Calculated properties

PBEsol on r2SCAN geometries gives Be interstitial in a-Ti₃₇Al₂₇C₃₆ (atom relaxed after insertion at the largest voids, unweighted mean over sites) (remark: the same calculation in r2SCAN missed its lab check; a learned potential made the glass; the glass settled further at some sites; some hops end in hardly any well; single hops understate the barrier to diffusion) a min Em (single hop) of 0.95 eV and a dissolution energy at the saddle point of the lowest-barrier hop, relative to bulk Be of 0.93 eV.

RPBE on r2SCAN geometries predicts that an extra Zr atom in amorphous Ta50N32O18 (relaxed from the largest voids, mean over sites) (remark: the same calculation in r2SCAN missed its lab check; a learned potential made the glass; single hops understate the barrier to diffusion) has a min Em (single hop) of 1.15 eV.

RPBE on r2SCAN geometries predicts that B interstitial in a-WSi₂ (atom relaxed after insertion at the largest voids, unweighted mean over sites) (remark: the same calculation in r2SCAN missed its lab check; a learned potential made the glass; other atoms move most in some hops; single hops understate the barrier to diffusion) has a min Em (single hop) of 0.86 eV and a dissolution energy at the saddle point of the lowest-barrier hop, relative to bulk B of 1.26 eV.

r2SCAN gives Re interstitial in a-Ti₃₈B₂₅N₃₇ (atom relaxed after insertion at the largest voids, unweighted mean over sites) (remark: this method missed its lab check; a learned potential made the glass; other atoms move most in some hops; single hops understate the barrier to diffusion) a min Em (single hop) of 2.08 eV and a dissolution energy at the saddle point of the lowest-barrier hop, relative to bulk Re of 3.05 eV.

r2SCAN predicts that Zr interstitial in a-Ru₇₂B₂₈ (atom relaxed after insertion at the largest voids, unweighted mean over sites) (remark: this method missed its lab check; a learned potential made the glass; some hops don't start from their lowest state; other atoms move most in some hops; single hops understate the barrier to diffusion) has a min Em (single hop) of 2.05 eV.

RPBE on r2SCAN geometries gives Bi interstitial in a-TaC (atom relaxed after insertion at the largest voids, unweighted mean over sites) (remark: the same calculation in r2SCAN missed its lab check; a learned potential made the glass; the glass settled further at some sites; single hops understate the barrier to diffusion) a min Em (single hop) of 2.67 eV and a dissolution energy at the saddle point of the lowest-barrier hop, relative to bulk Bi of 5.05 eV.

r2SCAN predicts that La interstitial in a-Ti₄₇N₃₃O₂₀ (atom relaxed after insertion at the largest voids, unweighted mean over sites) (remark: this method missed its lab check; a learned potential made the glass; other atoms move most in some hops; the glass settled further at some sites; single hops understate the barrier to diffusion) has a min Em (single hop) of 1.72 eV and a dissolution energy at the saddle point of the lowest-barrier hop, relative to bulk La of 0.63 eV.

RPBE on r2SCAN geometries predicts that K interstitial in a-Ni₆₀Nb₄₀ (atom relaxed after insertion at the largest voids, unweighted mean over sites) (remark: the same calculation in r2SCAN missed its lab check; a learned potential made the glass; single hops understate the barrier to diffusion) has a min Em (single hop) of 1.51 eV.

RPBE on r2SCAN geometries predicts that Sn interstitial in a-Pd₈₀Si₂₀ (atom relaxed after insertion at the largest voids, unweighted mean over sites) (remark: the same calculation in r2SCAN missed its lab check; a learned potential made the glass; single hops understate the barrier to diffusion) has a min Em (single hop) of 0.93 eV.

RPBE on r2SCAN geometries predicts that Na interstitial in a-Ta₃₉Al₁₄N₄₇ (atom relaxed after insertion at the largest voids, unweighted mean over sites) (remark: the same calculation in r2SCAN missed its lab check; a learned potential made the glass; other atoms move most in some hops; single hops understate the barrier to diffusion) has a min Em (single hop) of 1.51 eV and a dissolution energy at the saddle point of the lowest-barrier hop, relative to bulk Na of 2.75 eV.

r2SCAN gives Hf interstitial in a-W₅₀Si₂₀N₃₀ (atom relaxed after insertion at the largest voids, unweighted mean over sites) (remark: this method missed its lab check; a learned potential made the glass; other atoms move most in some hops; some hops end in hardly any well; the glass settled further at some sites; some hops don't start from their lowest state; single hops understate the barrier to diffusion) a min Em (single hop) of 1.81 eV and a dissolution energy at the saddle point of the lowest-barrier hop, relative to bulk Hf of 0.05 eV.

PBEsol on r2SCAN geometries gives Hf interstitial in a-Ta₇₅Si₂₅ (atom relaxed after insertion at the largest voids, unweighted mean over sites) (remark: the same calculation in r2SCAN missed its lab check; a learned potential made the glass; single hops understate the barrier to diffusion) a min Em (single hop) of 1.58 eV and a dissolution energy at the saddle point of the lowest-barrier hop, relative to bulk Hf of 3.20 eV.

RPBE on r2SCAN geometries predicts that an extra In atom in amorphous TaB2 (relaxed from the largest voids, mean over sites) (remark: the same calculation in r2SCAN missed its lab check; a learned potential made the glass; other atoms move most in some hops; single hops understate the barrier to diffusion) has a min Em (single hop) of 2.17 eV and a dissolution energy at the saddle point of the lowest-barrier hop, relative to bulk In of 5.94 eV.